First-principles data

BiS3Sb in R3m by PBE+D3(BJ) -> formation energy -0.41 eV atom⁻¹
Cu2Ga2S3Se in C2 by DFT (PBEsol) -> formation energy -0.57 eV atom⁻¹
Sn2GeSi in R3m by DFT-LDA -> formation energy 0.17 eV atom⁻¹
3C-CGe by DFT (PBE) -> formation energy 0.38 eV atom⁻¹
HfO4Zr in P21/c by DFT (PBE) (remark: doubtful: it includes the strain energy of another functional's geometry) -> formation energy -3.47 eV atom⁻¹
TaTe2 in R-3m by vdW-DF2 -> formation energy -0.19 eV atom⁻¹
Al3Co2Cu in C2/m by DFT (PBE) -> formation energy -0.22 eV atom⁻¹
N2NbTa in Pmm2 by DFT (r2SCAN) -> formation energy -1.37 eV atom⁻¹